Calculated properties

The reaction O-H* + Ru(EtCp)(dmpd) → O-Ru(dmpd)* + EtCpH (Ru(EtCp)(dmpd) = (2,4-dimethylpentadienyl)(ethylcyclopentadienyl)ruthenium) on a-SiO2 (4.1 OH/nm²) (1.45 nm² cell, gas at 10 Pa) was studied in transition-state theory on HSE06-D3(BJ)//r2SCAN+rVV10 (remark: r2SCAN+rVV10 missed its lab check on sticking probabilities; an approximate top, which may be no true saddle; one patch of a glass that a learned potential made; the saddle may be that of another motion; the slab has a lower form; with estimated vibrations), where its log10 of the net rate per site in s⁻¹, ignoring competing reactions (150 °C) equals -11.3, its log10 of the net rate per site in s⁻¹, ignoring competing reactions (250 °C) equals -8.0, its log10 of the net rate per site in s⁻¹, ignoring competing reactions (350 °C) equals -6.1 and its log10 of the net rate per site in s⁻¹, ignoring competing reactions (450 °C) equals -4.9. The point defect S_O in monoclinic hafnium oxide in P21/c, No. 14 (on the O site with 3 Hf neighbours at a mean 2.08 Å, net spin 0 μB at charge +8 and 1 μB at charge +7) was studied in DD-r2SCAN + one-dimensional multiphonon theory with HSE06 coupling (remark: it has rearranged away from the named sites; the same atoms are lower as another defect; one charge is never the lowest (negative U); an unsure charge correction; the carrier changes its orbital on the way; one vibration describes it poorly; from an extrapolated curve; near or past the s-wave limit, so it only shows fast capture; such values missed their lab check badly, and real capture can be far faster), where its direct multiphonon capture cross-section at 300 K (electron capture at charge +8) equals 2.8e-13 cm².